First-principles data

Compound & Space group & Case & Functional & Result & experimental value \\
\hline
Ag2 Si2 Sr1 & I4/mmm, tetragonal & ε_biax = +1% in the (001) plane & PET-OMAD-S (machine-learned potential) & min. optical phonon freq. at Γ (imag. as negative) 81.32 cm^-1 & - \\
half-Heusler YPdBi & - & uniaxial ε_[110] = +3%, ε⊥ = 0 & PET-MAD-S 1.6 (machine-learned potential) & min. optical phonon freq. at Γ (imag. as negative) 113.3 cm^-1 & - \\
WPt3 & I4/mmm & - & DFT (r2SCAN) & min. optical phonon freq. at Γ (imag. as negative) 101.0 cm^-1 & - \\
Hf1 Nb1 O4 & P-4m2, tetragonal & - & DFT (PBEsol) & min. optical phonon freq. at Γ (imag. as negative) 60.23 cm^-1 & - \\
rock salt InAs & - & ε_biax = +1.6% in the (111) plane & SevenNet-l3i5 (machine-learned potential) & min. optical phonon freq. at Γ (imag. as negative) 42.43 cm^-1 & - \\
Ge1 O4 Sn1 & Cmmm, orthorhombic & under +0.75% shear between [100] and [001] & DFT (PBE) & min. optical phonon freq. at Γ (imag. as negative) 30.12 cm^-1 & - \\
In4 P1 Sb3 & P-4m2, tetragonal & - & DFT (PBEsol) & min. optical phonon freq. at Γ (imag. as negative) 35.43 cm^-1 & - \\
F2 Hf1 Te1 & P4/mmm, tetragonal & ε_biax = -2% in the (001) plane & PET-MAD-S 1.6 (machine-learned potential) & min. optical phonon freq. at Γ (imag. as negative) -45.21 cm^-1 & - \\
Sr2HfRuO6 & P4/mmm & - & SevenNet-0 (machine-learned potential) & min. optical phonon freq. at Γ (imag. as negative) 51.70 cm^-1 & - \\
Cd1 O3 V1 & Cmmm, orthorhombic & - & DFT (LDA) & min. optical phonon freq. at Γ (imag. as negative) -186.6 cm^-1 & - \\
In2 O6 Sn1 Zn1 & R-3, rhombohedral & - & SevenNet-l3i5 (machine-learned potential) & min. optical phonon freq. at Γ (imag. as negative) 99.24 cm^-1 & - \\
Ge1 O4 Zr1 & P-4m2, tetragonal & - & rigid-ion Morse (force field) & min. optical phonon freq. at Γ (imag. as negative) -164.7 cm^-1 & - \\
As1 Ga1 In1 N1 & R3m, rhombohedral & - & DFT (LDA) & min. optical phonon freq. at Γ (imag. as negative) 71.79 cm^-1 & - \\
Al2NP & P3m1 & -2% biaxial strain in the (0001) plane & PET-MAD-S 1.6 (machine-learned potential) & min. optical phonon freq. at Γ (imag. as negative) 169.6 cm^-1 & - \\
K3 Nb1 O9 Ta2 & P4/mmm, tetragonal & under +6.75% shear between [100] and [001] & DFT (PBEsol) & min. optical phonon freq. at Γ (imag. as negative) -176.8 cm^-1 & - \\
Ge1 O7 Sc2 Si1 & Cm, monoclinic & - & MACE-MPA-0 (machine-learned potential) & min. optical phonon freq. at Γ (imag. as negative) 91.73 cm^-1 & - \\
Hg1 S1 Se1 Zn1 & R3m, rhombohedral & - & PET-OMAD-S (machine-learned potential) & min. optical phonon freq. at Γ (imag. as negative) 33.51 cm^-1 & - \\
Bi1 S3 Sb1 & - & atomically thin sheet, +0.8% in-plane biaxial strain & DFT (PBEsol) & min. optical phonon freq. at Γ (imag. as negative) 48.26 cm^-1 & - \\
Bi1 O3 Sc1 & P4mm, tetragonal & pressurized to 16 GPa & DFT (PBEsol) & min. optical phonon freq. at Γ (imag. as negative) -92.13 cm^-1 & - \\
C4 Ti2 V1 Zr1 & Pmmm, orthorhombic & - & PET-MAD-S 1.6 (machine-learned potential) & min. optical phonon freq. at Γ (imag. as negative) 141.5 cm^-1 & - \\
In1 Ni1 P1 Zn1 & P3m1, trigonal & - & SevenNet-0 (machine-learned potential) & min. optical phonon freq. at Γ (imag. as negative) 11.17 cm^-1 & - \\
O2 Ti1 & P3221, trigonal & same cell size and shape as GeO2 & DFT (PBE) & min. optical phonon freq. at Γ (imag. as negative) 112.3 cm^-1; relative permittivity εr (electronic contribution, averaged over directions) 4.319; long-wavelength refractive index n∞ averaged over polarisation directions 2.078; double refraction (ne − no) 0.091 & unstrained O2 Ti1 (anatase, I41/amd): refractive index 2.52; unstrained O2 Ti1 (rutile, P42/mnm): electronic permittivity 7.37 (weighted mean over directions), size of the birefringence 0.287 (at 589 nm) \\
Ga2 Li1 & P6/mmm, hexagonal & - & PET-MAD-S 1.6 (machine-learned potential) & min. optical phonon freq. at Γ (imag. as negative) 79.30 cm^-1 & - \\
CuAlSSe & R3m & - & DFT (LDA) & min. optical phonon freq. at Γ (imag. as negative) 53.14 cm^-1 & - \\